Task: estimate the DFT-r2SCAN result for trigonal Sn2Cu2HfSc (P3m1).
Answer: electrons per atom (filled shells, Sc 3d) 2.0, band centre from the Fermi level (filled shells, Sc 3d) -2.23 eV, electrons per atom (filled shells, Hf 5d) 3.2, band centre from the Fermi level (filled shells, Hf 5d) -2.67 eV, electrons per atom (filled shells, Cu 3d) 9.7 and band centre from the Fermi level (filled shells, Cu 3d) -3.88 eV